Compound & Space group & Case & Functional & Spatial walk-off in the optimum phase-matching direction for SHG of 1064 nm light [degrees] & Optical birefringence at 1064 nm & min. phase-matched λ$_{2ω}$ [nm] \\
\hline
TlGeF$_3$ & No. 1 & wavelength: 1064 & crystal optics for second-harmonic generation (r²SCAN+rVV10's bands, shifted to HSE06's gap) & 2.1 & 0.119 & 309 \\